{"formula": "a-Al2O3 with OH coverage of 7.2 nm⁻²", "case": "N atom (in C12H31N4W; bonded to C and W; one of 2 alike) of reacted W(NtBu)2(NMe2)2 (turned into C12H31N4W (with H from the slab, on O)), surface concentration Γ = 0.45 nm⁻²", "xc": "r²SCAN+rVV10", "remark": "one small patch, and a learned potential made the glass; the surface is metastable, as it has a lower form; other products may be lower", "d(N–C) [Å]": 1.44, "d(N–W) [Å]": 1.76, "height above the topmost non-hydrogen atom of the adsorbate-free surface [Å]": 2.3}
{"formula": "HfAl2O5 with an amorphous structure", "case": "reaction Hf-O + HF → Hf-F + H-O of one molecule with one Hf-O bond, at one 2.07 Å bond picked for a low product, with the attacked Hf bonded to 7 O, and the leaving O to 2 Al and 1 Hf at angles of 103° and 104° to the bond", "xc": "r²SCAN+rVV10", "remark": "a learned potential made the glass; other bonds change too; the molecule splits at another bond first; the attacked bond doesn't fully break", "reaction-energy zero-point correction ΔZPE (free gas and pristine glass as reference) [eV]": 0.11}
{"formula": "free-standing ZrO2 slab (parent phase: polar orthorhombic Pca21, orientation: (001), cation layers: 6)", "case": "biaxially strained by +1.5%, positive and negative faces capped with OH⁻ and H⁺ respectively, 1 of each per 27 Å² cell, polar axis [001]", "xc": "HSE06 on r²SCAN+rVV10 geometries", "remark": "this method missed its lab check; sensitive to the arrangement of H; the k-mesh can miss a band edge", "E_vac − E_VBM(bulk) at the positive polar surface [eV]": 7.53, "depth of the bulk valence band maximum below the vacuum level of the negative polar face [eV]": 7.27}
{"formula": "isolated neutral Ag–Hg atom pair", "case": "lowest electronic state found, relative to the separated-atom limit", "xc": "scalar-relativistic PBE0", "remark": "not checked against measurements", "interaction potential at an internuclear distance of 0.4 Å [eV]": 8316.8, "interaction potential at an internuclear distance of 0.45 Å [eV]": 5797.6, "interaction potential at an internuclear distance of 0.5 Å [eV]": 4170.6, "interaction potential at an internuclear distance of 0.6 Å [eV]": 2316.2, "interaction potential at an internuclear distance of 0.7 Å [eV]": 1336.4, "interaction potential at an internuclear distance of 0.8 Å [eV]": 789.9}
{"formula": "gaseous triphenylbismuth (BiPh3)", "case": "C atom (bonded to H and 2 C; the 3rd highest in binding energy of 3 such; one of 6 alike), isolated molecule", "xc": "r²SCAN ΔSCF on r²SCAN+rVV10 geometries", "remark": "its lab check passed, but lacked some of these elements", "C 1s ionization potential (IP, relative to vacuum, aligned to one experimental line) [eV]": 289.70, "ΔBE(C 1s) vs. gas-phase CH4 (reference C bonded to 4 H) [eV]": -1.14, "initial-state component of the C 1s binding energy shift with respect to C coordinated by 4 H atoms in gaseous CH4 [eV]": 0.69, "C 1s core-level shift minus its initial-state part, relative to C bonded to 4 H in gas-phase CH4 [eV]": -1.83}
{"formula": "amorphous ternary oxide containing gallium and zinc in a mole ratio of 5 to 1", "case": "metal with a share of the trapped electrons at an O vacancy holding one H (charge -1; with two electrons trapped on metals)", "xc": "LAK ΔSCF on r²SCAN geometries", "remark": "not checked against measurements; a learned potential made the glass; most sites are probably less stable than at charge +1", "1-sigma scatter of the Ga 2p core-electron binding energy shift (ΔCEBE) across 12 sites where the atom concerned is gallium [eV]": 0.17}
{"formula": "a-SiO2 with OH coverage of 4.1 nm⁻²", "case": "surface O atom (bonded to Si, and to Si of the adsorbate; 0.5 Å below the adsorbate-free surface's top heavy atom) beside the adsorbed product of the step O-H* + SiH3(NSi2H6) → O-SiH2(NSi2H6)* + H2, surface concentration Γ = 0.69 nm⁻²", "xc": "r²SCAN on r²SCAN+rVV10 geometries", "remark": "one small patch, and a learned potential made the glass; the surface is metastable, as it has a lower form; the product may have lower forms", "ground-state Bader charge of O [e]": -1.63, "final-state Bader charge of O, including the core-hole charge [e]": -0.91}
{"formula": "unfunctionalized Cu2O(111)", "case": "ordered monolayer of the phosphonic acid C2H7O3P (R-PO(OH)2 → RPO3H* + H*, R = ethyl, H* on a surface anion), 3.23 × 10¹⁴ molecules/cm², 1 per cell", "xc": "rev-vdW-DF2", "remark": "this kind of calculation missed its lab check; such changes were mostly too negative; a non-stoichiometric surface may be more stable; includes a rearrangement of the surface", "coating-induced vacuum level shift without band bending [eV]": -1.01}
{"formula": "amorphous ternary oxide containing indium and zinc in a mole ratio of 1 to 3", "case": "In atom (bonded to 6 O; to 5 O without the defect; 2.48 Å from the defect) at interstitial H (charge -1; as a hydroxyl; nearest metals Zn at 2.2 Å, Zn at 2.3 Å, In at 2.5 Å, In at 2.6 Å and In at 2.6 Å)", "xc": "r2SCAN", "remark": "not checked against measurements; a learned potential made the glass; it may ionize in a larger cell; metals trap two of the electrons, and in HSE06 such forms are almost never as stable as charge +1; includes a lasting rearrangement of the glass; without the cell's charged background, about 0.2 eV higher per unit of positive charge; with the core hole its sign may differ", "initial-state contribution to the In 1s binding energy shift from the average over In atoms in the defect-free film [eV]": 0.09, "defect-induced initial-state shift in the In 1s binding energy of the same atom [eV]": -0.20}
{"formula": "12-formula-unit anatase TiO2 cell containing 2 B_Ti and 1 oxygen vacancy (V_O)", "case": "lowest-energy config. found, stress σ = 0, s.g. P1", "xc": "r²SCAN+rVV10", "remark": "not checked against measurements", "calculated band-gap energy [eV]": 2.83}
{"formula": "reactant complex of the gas-phase reaction HfCp2Cl2 + Si(OH)(NH2)3 → Hf(OSi(NH2)3)CpCl2 + CpH", "case": "singlet; second reactant: a molecular model of a silanol on nitride; surface modeled: silicon nitride", "xc": "ωB97X-D3(BJ)", "ΔS(298 K, 1 bar) relative to separated reactants [J/(mol K)]": -210.3, "hafnium–nitrogen interatomic distance for the additional bond joining the reactants [Å]": 2.37, "MBO(Hf–N) for the additional bond between reactants 1 and 2": 0.51, "Hirshfeld group charge Q of the atoms originating from the first reactant [e]": -0.09}
{"formula": "the gas-phase ligand exchange SiH3N(CH3)2 + Zn(C2H5)2 → SiH3CH2CH3 + Zn(N(CH3)2)(C2H5)", "xc": "transition-state theory with Eckart tunneling on PBE0-D3(BJ)//ωB97X-D3(BJ)", "remark": "not checked against measurements", "base-10 logarithm of the limiting high-pressure rate constant k_∞ in cm³ molecule⁻¹ s⁻¹ at 100 °C": -25.4, "base-10 logarithm of the limiting high-pressure rate constant k_∞ in cm³ molecule⁻¹ s⁻¹ at 200 °C": -23.5, "base-10 logarithm of the limiting high-pressure rate constant k_∞ in cm³ molecule⁻¹ s⁻¹ at 300 °C": -22.2, "base-10 logarithm of the limiting high-pressure rate constant k_∞ in cm³ molecule⁻¹ s⁻¹ at 400 °C": -21.3}
{"formula": "amorphous In-Ga-Zn oxide (In:Ga:Zn = 1:1:2)", "case": "O atom (bonded to 1 In, 1 Ga and 1 Zn; 3.29 Å from the defect) at interstitial H (charge -1; as a hydroxyl; nearest metals Zn at 2.4 Å, Zn at 2.5 Å, Zn at 2.6 Å, In at 2.8 Å and Zn at 3.1 Å)", "xc": "HSE06 on r²SCAN geometries", "remark": "such values missed their lab check; a learned potential made the glass; it may ionize in a larger cell; metals trap two of the electrons, and in HSE06 such forms are almost never as stable as charge +1", "¹⁷O QCC (C_Q) [MHz]": 5.20}
{"formula": "gaseous AlH(NH2NH)(CH3)", "xc": "ωB97X-D3(BJ)", "dipole moment [D]": 2.83}
{"formula": "the aqueous cleavage of the Si-O bond of Si(OH)2F-OSi(OH)3 (a cluster model of SiO2) by water (helped by acetic acid)", "case": "3 further explicit waters, etchant at 1 mol/L, associative path", "xc": "ωB97M-V/SMD//B3LYP-D4", "remark": "this method missed its lab check", "Gibbs free energy of the product complex relative to the separated reactants at 25 °C [kJ/mol]": 20.7}
{"formula": "O at the Σ11 STGB (boundary plane (332), tilt axis [1-10]) in fcc Cu", "case": "interstitial occupancy, solute areal density of 3.34×10¹⁴ cm⁻²", "xc": "r²SCAN + Landauer transport", "remark": "this method missed its lab check on pure metals' clean boundaries; may not be converged", "solute-induced increase in specific grain boundary resistance [fΩ m²]": 0.29, "specific resistance (resistance × area) [fΩ m²]": 0.473, "R̄ [%]": 34.7, "Landauer conductance per unit area [×10¹⁵ S/m²]": 0.7333}
{"formula": "free-standing Hf0.5Zr0.5O2 slab (parent phase: polar orthorhombic Pca21, orientation: (111), cation layers: 3)", "case": "polar direction c, Hf/Zr/Hf/Zr plane sequence, per 45 Å² cell the positive face gains 1 F⁻ and the negative face has as many O replaced with F", "xc": "r²SCAN+rVV10", "remark": "not checked against measurements", "layer-averaged bond length for cation layer 1 (layer 1 at the positive polar face) [Å]": 2.122, "layer-averaged bond length for cation layer 2 (layer 1 at the positive polar face) [Å]": 2.138, "layer-averaged bond length for cation layer 3 (layer 1 at the positive polar face) [Å]": 2.116}
{"formula": "reaction Me-amd* + HI* → HMe-amd* + I* on Ir(111)", "case": "HMe-amd: N,N'-dimethylacetamidine, Me-amd: N,N'-dimethylacetamidinate", "xc": "rev-vdW-DF2", "remark": "this method missed its lab check", "activation energy E_a (reference: reactants adsorbed separately) [eV]": 0.23}
{"formula": "β-ZrF4(100)", "case": "top Zr atom (originally bonded to 6 F) carrying 2 OiPr (the surface has 2 F fewer), 1.54 nm² cell", "xc": "r²SCAN+rVV10", "remark": "a state may be metastable", "q_Bader(Zr) [e]": 2.75, "total ligand charge by Bader partitioning [e]": -1.07, "outward displacement Δz of the zirconium atom [Å]": 0.05, "shortest bond distance from the Zr atom to the surface [Å]": 2.06, "CN of Zr to the surface (remaining bonds, excluding ligands)": 4}
{"formula": "(010)-oriented freestanding β-Ga2O3 (C2/m) film 10 cation layers thick", "case": "indices for (a, b, c) = (12.2, 3.0, 5.8) Å, 10 H2O(ads) per 69 Å² on each side", "xc": "r²SCAN+rVV10", "remark": "not checked against measurements", "cation Bader charge averaged over cation layer 1 on both sides (layer 1 = outermost) [e]": 1.96, "cation Bader charge averaged over cation layer 2 on both sides (layer 1 = outermost) [e]": 1.96, "cation Bader charge averaged over cation layer 3 on both sides (layer 1 = outermost) [e]": 1.96, "cation Bader charge averaged over cation layer 4 on both sides (layer 1 = outermost) [e]": 1.95, "cation Bader charge averaged over cation layer 5 on both sides (layer 1 = outermost) [e]": 1.95}
{"formula": "the reaction cyclo[C(CH2CH3)(SiH3)CHCHCHCH]* → (EtCp)* + SiH3* on Ni-terminated δ-Ni2Si(100) (axes b < a < c)", "xc": "RPBE//rev-vdW-DF2", "remark": "it probably has a faster way to split", "forward barrier E_a,fwd, referenced to the adsorbed reactant [eV]": 1.25, "E_a,app (from the gas-phase reactant) [eV]": -0.19}
{"formula": "In4AsP3", "sg": "P-43m", "case": "Cl on P's site, an ordered alloy, with the pure elements as reservoirs", "xc": "r²SCAN+rVV10 with HSE06 band edges", "remark": "not checked against measurements", "defect formation enthalpy with the Fermi energy at midgap [eV]": -0.54, "favored charge state for the Fermi level at the gap center [e]": 2}
{"formula": "Al(C2H5)3_ads → Al(C2H5)2_ads + C2H5_ads on CuAl2(001) (θ phase, Al termination, 8.2 preadsorbed Cl/nm²)", "case": "cell cross-section 1.46 nm^2", "xc": "optB88-vdW//rev-vdW-DF2", "remark": "the same calculation in rev-vdW-DF2 missed its lab check on clean surfaces' barriers; the surface itself rearranges", "forward barrier E_a,fwd, referenced to the adsorbed reactant [eV]": 0.40}
{"formula": "hydrogenated amorphous carbon (a-C:H) with 36% H (modelled as C96H54)", "case": "one Kr atom, at one cell's bottleneck, in a ring of 21 C atoms, centred 1.72 Å from the nearest atom of the undisturbed glass, closest contact Kr to H 2.11 Å", "xc": "PBE0-D3(BJ) on r²SCAN+rVV10 geometries", "remark": "not checked against measurements; the glass is a bond-switching model", "activation energy of permeability (peak of the lowest-barrier path across the glass, gas-phase reference) [eV]": 2.69, "percolation barrier for diffusion through the glass, measured from the deepest site [eV]": 2.14}